Calculated properties

- Ca2[B3O3(OH)6](OH)·3H2O (P-1): DFT-HSE06 calculated band gap 7.1 eV